Simulation summary

rhombohedral RbZn4P3 in R-3m, #166; PET-OMat-S+D3(BJ) (machine-learned potential); wavenumber of the lowest-lying optical phonon at the Brillouin zone centre (negative if imaginary) 45.15 1/cm
tetragonal RbAgCaH4 in I4mm, #107; BLYP; wavenumber of the lowest-lying optical phonon at the Brillouin zone centre (negative if imaginary) -496.9 1/cm
rhombohedral CdGa4P4Se in R3m, #160; PET-OMAD-S (machine-learned potential); wavenumber of the lowest-lying optical phonon at the Brillouin zone centre (negative if imaginary) 36.62 1/cm; lattice thermal conductivity at 300 K, averaged over x, y and z 11.41 W m-1 K-1; lattice contribution to the thermal conductivity normal to the c axis at 300 K 14.70 W m-1 K-1; lattice thermal conductivity in the c direction at 300 K 4.827 W m-1 K-1; isotopically pure lattice thermal conductivity κ_pure at 300 K, averaged over x, y and z 11.87 W m-1 K-1
tetragonal Pt2CoAl3 in P4/mmm, #123, -1.5% [110] uniaxial strain; DFT (r2SCAN); wavenumber of the lowest-lying optical phonon at the Brillouin zone centre (negative if imaginary) 50.39 1/cm
NaMg2Cd2P3 in R-3m; hybrid DFT (HSE06); wavenumber of the lowest-lying optical phonon at the Brillouin zone centre (negative if imaginary) 53.59 1/cm
cubic ZrWV4 in F-43m, #216; DFT-PBEsol; wavenumber of the lowest-lying optical phonon at the Brillouin zone centre (negative if imaginary) 148.5 1/cm
Sc2C in P-3m1; rVV10; wavenumber of the lowest-lying optical phonon at the Brillouin zone centre (negative if imaginary) 196.2 1/cm
LaC3O6H3 in R3m; DFT (r2SCAN); wavenumber of the lowest-lying optical phonon at the Brillouin zone centre (negative if imaginary) 113.0 1/cm; relative permittivity εr (electronic contribution, averaged over directions) 2.908; static refractive index n(0) averaged over directions 1.705; refractive index difference ne − no -0.018
tetragonal SnGeO2 in P4mm, #99, (001) biaxial strain, ε∥ = -4.5%, ε⊥ = 0; rVV10 (remark: doubtful); wavenumber of the lowest-lying optical phonon at the Brillouin zone centre (negative if imaginary) 121.5 1/cm
SiGe4C in P3m1, at 4.5 GPa; DFT (r2SCAN); wavenumber of the lowest-lying optical phonon at the Brillouin zone centre (negative if imaginary) 66.02 1/cm
Ba2Sr3Pd in Immm, -0.8% biaxial strain in the (001) plane; DFT (r2SCAN); wavenumber of the lowest-lying optical phonon at the Brillouin zone centre (negative if imaginary) 29.93 1/cm
monoclinic K2ThCu2S4 in C2/m, #12, at 3 gigapascals; HISS; wavenumber of the lowest-lying optical phonon at the Brillouin zone centre (negative if imaginary) 79.24 1/cm
tetragonal GeSi3 in P-4m2, #115, at 0.5 gigapascals; DFT-PBEsol; wavenumber of the lowest-lying optical phonon at the Brillouin zone centre (negative if imaginary) 114.4 1/cm; lattice thermal conductivity at 300 K, averaged over x, y and z 72.62 W m-1 K-1; lattice contribution to the thermal conductivity normal to the c axis at 300 K 76.30 W m-1 K-1; isotopically pure lattice thermal conductivity κ_pure at 300 K, averaged over x, y and z 79.99 W m-1 K-1; vs measured: Si0.75Ge0.25 (alloy, amorphous): thermal conductivity = 0.76 W/(m K) (298 K, sputtered film, out-of-plane), thermal conductivity = 0.76 W/(m K) (film, differential 3-omega)
rhombohedral ScZn3GaSe6 in R3m, #160; PET-OMAD-S+D3(BJ) (machine-learned potential); wavenumber of the lowest-lying optical phonon at the Brillouin zone centre (negative if imaginary) 23.33 1/cm
tetragonal CuPt in P4/nmm, #129; PET-OMat-S (machine-learned potential); wavenumber of the lowest-lying optical phonon at the Brillouin zone centre (negative if imaginary) 84.58 1/cm
rhombohedral SnPS3 in R-3, #148; DFT (LDA); wavenumber of the lowest-lying optical phonon at the Brillouin zone centre (negative if imaginary) 48.44 1/cm